{"compound": "C7H9ClN4O2", "space_group": "P-1", "method": "r2SCAN+rVV10 shifted to the HSE06 gap", "Abbe no.": 7.9}